DFT results

AgBC4PN3 (R3m, #160), +2.4% [11-20] uniaxial strain by DFT-HSE06 → cell length c 10.79 angstrom, ρ 1.900 g/cm^3, mean nearest-neighbour distance 1.381 angstrom, shortest N nearest-neighbour distance 1.152 angstrom, maximum first-shell bond length around nitrogen 1.152 angstrom, ⟨ε⊥⟩ -1.008 %
WAu4 (I4/m), -1% uniaxial strain along [100] by DFT-r2SCAN → cell length c 4.190 angstrom, ρ 18.95 g/cm^3, mean nearest-neighbour distance 2.820 angstrom, shortest W nearest-neighbour distance 2.825 angstrom, maximum first-shell bond length around tungsten 2.903 angstrom, ⟨ε⊥⟩ 0.468 %
CdInGaGeN4 (I-4), -1% uniaxial strain along [100] by DFT-HSE06 → cell length c 9.040 angstrom, ρ 6.737 g/cm^3, mean nearest-neighbour distance 1.958 angstrom, shortest N nearest-neighbour distance 1.861 angstrom, maximum first-shell bond length around nitrogen 2.247 angstrom, ⟨ε⊥⟩ 0.403 %
MgAu5Ag2 (I4/mmm, #139), -1.5% (100) biaxial strain by DFT-r2SCAN → cell length c 16.45 angstrom, ρ 14.79 g/cm^3, mean nearest-neighbour distance 2.858 angstrom, shortest Ag nearest-neighbour distance 2.870 angstrom, maximum first-shell bond length around silver 2.965 angstrom, out-of-plane strain normal to (100) 2.326 %
Sc2Hf2CoIrCu2 (P-4m2, #115), +3% (100) biaxial strain by DFT-r2SCAN → cell length c 6.606 angstrom, ρ 10.13 g/cm^3, mean nearest-neighbour distance 2.735 angstrom, shortest Hf nearest-neighbour distance 2.710 angstrom, maximum first-shell bond length around hafnium 3.405 angstrom, out-of-plane strain normal to (100) -2.873 %
LaRh2O6 (P-31m, #162), +1.2% (10-10) biaxial strain by DFT-r2SCAN → cell length c 5.199 angstrom, ρ 6.034 g/cm^3, mean nearest-neighbour distance 2.019 angstrom, shortest La nearest-neighbour distance 2.437 angstrom, maximum first-shell bond length around lanthanum 2.455 angstrom, out-of-plane strain normal to (10-10) -1.290 %
CdSe (P3121, #152) by DFT-PBEsol → cell length c 9.765 angstrom, average distance from the Se site to its 4 nearest neighbors 2.663 angstrom
Rb2LiAuH6 (I4/mmm, #139), +0.5% [100] uniaxial strain by DFT-HSE06 → cell length c 10.01 angstrom, ρ 3.822 g/cm^3, mean nearest-neighbour distance 1.941 angstrom, shortest H nearest-neighbour distance 1.634 angstrom, maximum first-shell bond length around hydrogen 1.775 angstrom
MgTaAu6 (P4/mmm), +1.2% biaxial strain in the (100) plane by DFT-r2SCAN → cell length c 8.486 angstrom, ρ 16.35 g/cm^3, mean nearest-neighbour distance 2.882 angstrom, shortest Au nearest-neighbour distance 2.882 angstrom, maximum first-shell bond length around gold 2.998 angstrom, out-of-plane strain normal to (100) -2.057 %
KNiO6I (P312, #149), +2.4% [0001] uniaxial strain by DFT-HSE06 → cell length c 6.266 angstrom, ρ 4.044 g/cm^3, mean nearest-neighbour distance 1.967 angstrom, shortest O nearest-neighbour distance 1.863 angstrom, ⟨ε⊥⟩ -0.167 %
Ba2Ca2ZnCu (Amm2, #38) by DFT-PBEsol (remark: doubtful) → cell length c 22.81 angstrom
Be8CoIrAl2 (P-4m2, #115), +0.5% [100] uniaxial strain by DFT-r2SCAN → cell length c 12.03 angstrom, ρ 5.715 g/cm^3, mean nearest-neighbour distance 2.233 angstrom, shortest Al nearest-neighbour distance 2.457 angstrom, maximum first-shell bond length around aluminum 2.646 angstrom, ⟨ε⊥⟩ -0.063 %
Ti3TaAl2C2 (P3m1, #156), -0.75% (10-10) biaxial strain by DFT-r2SCAN → cell length c 13.70 angstrom, ρ 6.061 g/cm^3, mean nearest-neighbour distance 2.295 angstrom, shortest Ti nearest-neighbour distance 2.094 angstrom, maximum first-shell bond length around titanium 2.116 angstrom, out-of-plane strain normal to (10-10) 0.351 %
Zr2N2O (I4/mmm, #139), +2% (100) biaxial strain by DFT-PBEsol → cell length c 11.24 angstrom, ρ 4.232 g/cm^3, mean nearest-neighbour distance 2.044 angstrom, shortest N nearest-neighbour distance 2.141 angstrom, maximum first-shell bond length around nitrogen 2.173 angstrom, out-of-plane strain normal to (100) -2.736 %
HgGa4As4Se (R3m), +1.2% uniaxial strain along [1-100] by DFT-HSE06 → cell length c 50.43 angstrom, ρ 5.911 g/cm^3, mean nearest-neighbour distance 2.466 angstrom, shortest Hg nearest-neighbour distance 2.552 angstrom, maximum first-shell bond length around mercury 2.684 angstrom, ⟨ε⊥⟩ -0.290 %
MgHg5Se2Te4 (P3m1, #156) by DFT-PBEsol (remark: doubtful) → cell length c 22.14 angstrom